[harmonic transition-state theory on optB88-vdW//rev-vdW-DF2] reaction Ru(EtCp)2* + O* → Ru(cyclo[C(CHCH3)CHCHCHCH])(EtCp)* + OH* on Ru(10-11) (remark: the same calculation in rev-vdW-DF2 missed its lab check on barriers; a lower path, on which other bonds change too, may exist; the barrier may be too low, as DFT didn't follow the whole path): base-10 logarithm of the per-site forward rate constant in s⁻¹ at 200 °C and unit coverages = -2.4, base-10 logarithm of the per-site forward rate constant in s⁻¹ at 300 °C and unit coverages = 0.3, base-10 logarithm of the per-site forward rate constant in s⁻¹ at 400 °C and unit coverages = 2.3, log10 of the backward rate constant in site⁻¹ s⁻¹ at 300 °C and unit coverages = -18.8
[harmonic transition-state theory on optB88-vdW//rev-vdW-DF2] conversion of adsorbed HCOOH and adsorbed fluorine into adsorbed HCOO and adsorbed HF on Mo(110) (remark: the same calculation in rev-vdW-DF2 missed its lab check on barriers): base-10 logarithm of the per-site forward rate constant in s⁻¹ at 200 °C and unit coverages = 8.3, base-10 logarithm of the per-site forward rate constant in s⁻¹ at 300 °C and unit coverages = 9.5, base-10 logarithm of the per-site forward rate constant in s⁻¹ at 400 °C and unit coverages = 10.3, log10 of the backward rate constant in site⁻¹ s⁻¹ at 300 °C and unit coverages = 13.1